Task: estimate the r2SCAN+rVV10 result for the reaction Si-O + H2S → Si-SH + H-O of one molecule with one Si-O bond in non-crystalline silicon oxycarbide containing 9 atom % C but no H (simulation cell Si42C10O64) (one typical scissile bond of 1.63 Å in the bare host, first coordination shell of the Si to be attacked: 4 O, of the leaving O: 2 Si subtending 134°) (remark: the glass is a bond-switching model).
Answer: net charge on the attacked Si by Bader partitioning 3.26 e and Bader charge on the leaving O atom -1.63 e

Q: What does r2SCAN+rVV10 give for the reaction Si-H + NH3 → Si-NH2 + H2 of one molecule with one Si-H bond in silicon-rich a-SiN:H ([H] = 13 at.%, cell composition Si52N56H16) (at one 1.49 Å bond picked for a low transition state, with the attacked Si bonded to 2 H and 2 N, and the leaving H to 1 Si, before the molecule comes) (remark: the glass is a bond-switching model)?
A: The net charge on the attacked Si by Bader partitioning is 2.90 e and the Bader charge on the leaving H atom is -0.68 e.

Task: estimate the r2SCAN+rVV10 result for the reaction Si-N + HBr → Si-Br + H-N of one molecule with one Si-N bond in amorphous phase of Si4O5N2 (transition state, 1.73 Å bond chosen as representative, attacked site SiO_3N_1, leaving N bound to 3 Si at 111° and 117° to the reacting bond) (remark: a learned potential made the glass; the highest of 2 saddles; the attacked bond doesn't fully break).
Answer: net charge on the attacked Si by Bader partitioning 3.22 e, Bader charge on the leaving N atom -2.14 e, QTAIM charge of the molecule's Br atom -0.52 e and partial charge (Bader) on the transferred H 0.37 e

Q: What does r2SCAN+rVV10 give for the reaction Si-N + HCl → Si-Cl + H-N of one molecule with one Si-N bond in a-SiCN:H (21 at.% H, Si46N32C26H28) (at one 1.79 Å bond picked for a low product, with the attacked Si bonded to 1 H and 3 N, and the leaving N to 3 Si at angles of 89° and 120° to the bond, with the molecule beside it, before it reacts) (remark: the glass is a bond-switching model)?
A: The net charge on the attacked Si by Bader partitioning is 2.97 e, the Bader charge on the leaving N atom is -2.31 e, the QTAIM charge of the molecule's Cl atom is -0.48 e and the partial charge (Bader) on the transferred H is 0.40 e.

Task: estimate the r2SCAN+rVV10 result for the reaction Si-N + CH3OH → Si-OCH3 + H-N of one molecule with one Si-N bond in amorphous phase of Si2N2O (at one 1.74 Å bond picked for a low product, with the attacked Si bonded to 1 O and 3 N, and the leaving N to 3 Si at angles of 115° and 121° to the bond, at the transition state) (remark: a learned potential made the glass; the attacked bond doesn't fully break).
Answer: net charge on the attacked Si by Bader partitioning 3.14 e, Bader charge on the leaving N atom -2.15 e, QTAIM charge of the molecule's O atom -1.36 e and partial charge (Bader) on the transferred H 0.56 e

Task: estimate the r2SCAN+rVV10 result for the reaction Si-CH3 + H2S → Si-SH + CH4 of one molecule with one Si-CH3 bond in porous OSG low-k dielectric (SiCOH) with Si:CH3 = 3:2 (represented by Si27C18O45H54) (at one 1.84 Å bond picked as typical, with the attacked Si bonded to O at 1.62, O at 1.62, O at 1.64 and C at 1.84 Å, and the leaving C to H at 1.09, H at 1.09, H at 1.10 and Si at 1.84 Å at angles of 111°, 111° and 111° to the bond, at the transition state) (remark: the glass is a bond-switching model).
Answer: net charge on the attacked Si by Bader partitioning 3.14 e, Bader charge on the leaving C atom -0.53 e, QTAIM charge of the molecule's S atom -0.47 e and partial charge (Bader) on the transferred H 0.13 e

Task: estimate the r2SCAN+rVV10 result for the reaction Si-H + HCl → Si-Cl + H2 of one molecule with one Si-H bond in hydrogenated amorphous silicon (a-Si:H) containing 10% hydrogen (H12Si108 supercell) (at one 1.5 Å bond picked as typical, with the attacked Si bonded to H at 1.50, Si at 2.38, Si at 2.39 and Si at 2.41 Å, and the leaving H to 1 Si, before the molecule comes) (remark: a learned potential made the glass).
Answer: net charge on the attacked Si by Bader partitioning 0.58 e and Bader charge on the leaving H atom -0.64 e

Task: estimate the r2SCAN+rVV10 result for the reaction Si-O + HCl → Si-Cl + H-O of one molecule with one Si-O bond in amorphous phase of Hf2Si2O5N2 (at the TS for a typical Si–O bond with length 1.67 Å and Si–O–Si angle 129°, attacked Si having 2 O and 2 N neighbors, leaving O having 2 Si) (remark: a learned potential made the glass; other bonds change too; the highest of 2 saddles).
Answer: net charge on the attacked Si by Bader partitioning 3.07 e, Bader charge on the leaving O atom -1.54 e, QTAIM charge of the molecule's Cl atom -0.73 e and partial charge (Bader) on the transferred H 0.65 e

Task: estimate the r2SCAN+rVV10 result for the reaction Si-O + H2 → Si-H + H-O of one molecule with one Si-O bond in amorphous Si40O70 (SiOₓ, x = 1.75) (at the transition state for a single 1.63 Å bond picked because its product lies low, with 4 O on the attacked Si and 2 Si on the leaving O at 139° to the bond) (remark: the glass is a bond-switching model).
Answer: net charge on the attacked Si by Bader partitioning 3.21 e, Bader charge on the leaving O atom -1.52 e, q_Bader(attacking H of the molecule) -0.53 e and partial charge (Bader) on the transferred H 0.48 e

Task: estimate the r2SCAN+rVV10 result for the reaction Si-CH3 + HBr → Si-Br + CH4 of one molecule with one Si-CH3 bond in organosilicate glass (SiCOH) with CH3/Si = 1 (Si22C22O33H66 model) (molecule in place before attack on Si with 2 O and 2 C ligands, at one bond of length 1.85 Å selected for a low TS, leaving C attached to 3 H and 1 Si at 111°, 111° and 113° relative to the bond) (remark: the glass is a bond-switching model).
Answer: net charge on the attacked Si by Bader partitioning 3.04 e, Bader charge on the leaving C atom -0.75 e, QTAIM charge of the molecule's Br atom -0.16 e and partial charge (Bader) on the transferred H 0.18 e

Q: What does r2SCAN+rVV10 give for the reaction Si-CH3 + HBr → Si-Br + CH4 of one molecule with one Si-CH3 bond in hydrogenated amorphous silicon carbide (a-SiC:H, 42 at.% H, Si40C44H60 cell) (silicon–carbon bond of 1.86 Å taken as representative, attacked silicon with 4 C neighbours, leaving carbon bonded to 3 H and 1 Si at 107°, 113° and 114° to the bond, in the product) (remark: the glass is a bond-switching model)?
A: The net charge on the attacked Si by Bader partitioning is 2.67 e and the QTAIM charge of the molecule's Br atom is -0.68 e.